We ran r2SCAN+rVV10 on Hg3BeSe4 (space group P-43m) and found that its magnetic moment is 0.00 Bohr magnetons per atom.
We ran r2SCANh on HgBeSi2P4 (space group I-4) and found that its ion-clamped dielectric constant is 9.80, its lowest zone-centre optical mode frequency is 91 1/cm and its frequency of the highest optical mode at the Γ point (LO–TO splitting included) is 556 1/cm.
We ran r²SCAN on Ga2Ni3Tm (space group P6/mmm) and found that its mass density is 9.33 g/cm3, its decomposition energy (negative if stable) is 10 meV atom⁻¹ and its total density of states (TDOS) at E_F is 0.44 per eV per atom.
We ran r2SCAN+U on Mo2Ca3O7 (space group Cc) and found that its magnetic moment is 0.00 Bohr magnetons per atom.
When the (201) surface of Tl4Mg7La3 (space group C2/m) is calculated with r²SCAN, the vacuum work function is 3.07 eV.
When Bi5Rh3Ca2 (space group Ibam) is calculated with r2SCAN+rVV10, the mass density is 9.62 g/cm3, the decomposition energy (negative if stable) is 114 meV atom⁻¹, the cohesive energy is 3.84 eV/atom and the total density of states (TDOS) at E_F is 0.45 per eV per atom.
When L21 FeCo2Si is calculated with r²SCAN, the mass density is 7.63 g/cm3, the decomposition energy (negative if stable) is -43 meV atom⁻¹, the cohesive energy is 5.11 eV/atom and the total density of states (TDOS) at E_F is 0.17 per eV per atom.
We ran r²SCAN on HfCs4O4 (space group P21/c) and found that its formation energy from the elements is -2.23 eV/atom.
When InTe (indium monotelluride) (space group Pm-3m) is calculated with r²SCAN, the formation energy from the elements is -0.11 eV/atom. Experiment gives InTe (I4/mcm) a formation enthalpy of -17.2 kcal/mol, or -0.373 eV/atom (298 K).
We ran r2SCAN+rVV10 on ordered Sn0.5Ge0.5Te (space group Pm) and found that its r2SCAN-BTE κ_l ∥ a at 300 K is 2.19 W/m-K, its κ_L along b at 300 K (r2SCAN, phonon BTE) is 2.93 W/m-K, its lattice thermal conductivity κ_L in the c direction at 300 K from the phonon BTE with the r2SCAN functional is 2.19 W/m-K, its phonon mean free path at 50% cumulative lattice thermal conductivity at 300 K (BTE, r2SCAN) is 8.8 nm, its isotropic average of the lattice thermal conductivity tensor at 300 K without isotopic disorder (phonon Boltzmann equation, r2SCAN meta-GGA) is 2.47 W/m-K and its relative weight of four-phonon processes in the scattering of heat-conducting phonons at 300 K (r2SCAN Boltzmann transport) is 13.0 %.
When HfTiN (space group Cmmm) is calculated with r2SCAN, intrinsic part, bands filled at 300 K, the unconventional spin Hall conductivity (r²SCAN, spin polarisation along the spin flow) is 92 ħ/e S/cm and the intrinsic spin Hall conductivity calculated with r²SCAN is -267 ħ/e S/cm.
When PdMgSr3 (space group Cm) is calculated with r²SCAN, the shear elastic modulus is 7 GPa and the Young's modulus E is 19 GPa.
We ran r²SCAN on the (331) surface of Al3Zr3C (space group Fd-3m) and found that its E_surf is 1.93 J/m².
We ran HSE06, on the structure from r2SCAN on Ca5Si2N6 (space group C2/c) and found that its HSE06 electronic dielectric constant is 4.53.
We ran r²SCAN on Mn2YGe2 (space group I4/mmm) and found that its magnetic moment is 0.00 Bohr magnetons per atom.
When Sc4C3 (space group I-43d) is calculated with HSE06, the κ_L along the highest-κ_L direction (BTE, HSE06, 300 K) is 11.75 W/m-K and the proportion of κ_lat remaining with grain-boundary scattering in 50 nm grains at 300 K (HSE06 hybrid functional) is 66.8 %.